Computed values

## LaCuOSe [P4/nmm, #129], Cu_{i} (q = 0) center, 32-atom cell, from the pure elements
PET-OMat-S (machine-learned potential) results
formation energy E_f: 1.88 eV

## SnO2, film with its surfaces parallel to the (100) planes, about 11 Å thick, with Se for the outermost O
PBEsol results
electron work function: 5.34 eV

## CaAgGaSb2(11-20) surface [P3m1, #156], 6.8 Å film
PBEsol results
electron affinity χ: 3.95 eV

## Y2C2IBr [Cm], sheet, 1 layer
PBE+D3(BJ) results
formation enthalpy: -1.15 eV per atom